DFT results

Crystal	Space group	System	Theory	ΔE (RPBE) relative to the lower-lying structure in the trial report [meV per atom]
iron borate (FeBO3)	Pnma	compare: structure	RPBE against the same structure	20